Simulation summary

At the r²SCAN level, Ba3Ti3O6(BO3)2 (P31m) (no spin) shows a compression modulus of 120 GPa.
According to r²SCAN, Mn₃PtN antiperovskite has a compression modulus of 140 GPa.
According to r²SCAN, tetragonal Zr₃S (P4₂/n, #86) has a compression modulus of 126 GPa.
Experiment gives GaN (P63mc) a bulk modulus of 193 GPa (hexagonal, isotropic Voigt average from measured single-crystal stiffnesses). According to r2SCAN+rVV10, wurtzite gallium(III) nitride has a compression modulus of 201 GPa.
According to r²SCAN, α-cristobalite gallium orthophosphate has a compression modulus of 19 GPa.
At the r²SCAN level, orthorhombic Dy₃NiSi₂ (Pnma, #62) shows a compression modulus of 85 GPa.
According to r²SCAN, cubic TaMn₃ (Fm3̄m, #225) has a compression modulus of 106 GPa.
At the r²SCAN level, tetragonal YMn₂Si₂ (I4/mmm, #139) shows a compression modulus of 128 GPa.
According to r2SCAN+rVV10, LiPF6 (R-3) has a compression modulus of 30 GPa.
According to r²SCAN, cubic HfTi₃N (Pm3̄m, #221) has a compression modulus of 160 GPa.
According to r²SCAN, tetragonal Mn₃Fe₃Ga₂ (P4̄m2, #115) has a compression modulus of 115 GPa.
At the r²SCAN level, tetragonal Co₄Pt₃ (I4/mmm, #139) shows a compression modulus of 233 GPa.
At the r²SCAN level, rhombohedral Y₄GeS₃ (R3̄m, #166) shows a compression modulus of 84 GPa.
At the r²SCAN level, monoclinic Ca₂PdSi (P2₁/m, #11) shows a compression modulus of 49 GPa.
According to r²SCAN, orthorhombic magnesium selenite (Pnma, #62) has a compression modulus of 94 GPa.
According to r2SCAN+U, YMnFeO5 (Pbam) has a compression modulus of 183 GPa.
At the r²SCAN level, Cs2PaF7 (C2/c) shows a compression modulus of 35 GPa.
At the r2SCAN+rVV10 level, Bi3SbS6 (P21/m) shows a compression modulus of 36 GPa.
At the r2SCAN+rVV10 level, cubic Ag₃HfTe₄ (P4̄3m, #215) shows a compression modulus of 19 GPa.
Experimentally, LaP (Fm-3m) has a bulk modulus of 67 GPa. At the r²SCAN level, rock-salt LaP (Fm-3m) shows a compression modulus of 76 GPa.
According to r²SCAN, hexagonal LuPtIn (P6̄2m, #189) has a compression modulus of 118 GPa.
At the r²SCAN level, orthorhombic Mg₈PdPt₂ (Immm, #71) shows a compression modulus of 75 GPa.
At the r2SCAN+rVV10 level, rhombohedral GaAlSb₂ (R3m, #160) shows a compression modulus of 57 GPa.
As measured, CaGeO3 (P-1) has a bulk modulus of 82 GPa (wollastonite). According to r²SCAN, CaGeO3 wollastonite (P-1) has a compression modulus of 88 GPa.